Computed values

[GGA-PBEsol] L12 ZrIr₃, (111) surface plane, 9.2 Å film: WF = 5.0 eV